Simulation summary

Compound & Case & Method & Remark & Mean effective coordination number of In & Mean bond length of In [Å] & Mean Bader charge of In [e] & Shortest distance from In to In [Å] & Shortest distance from In to O vacancy [Å] & Mean change in the bond vectors far from the dopants [Å] \\
\hline
T-phase (P42/nmc) HfO$_2$ (101) film with 6 layers of metal ions and vacuum on both sides & indices referred to a 3.6 × 3.6 × 5.2 Å cell, clean surfaces, 2 In substituting for Hf and 1 O vacancy per 45 Å² surface cell, dopants in the top cation layer & r²SCAN+rVV10 & not checked against measurements; includes the doped film's leaving its phase & 5.6 & 2.237 & 1.94 & 3.62 & 2.40 & 0.49 \\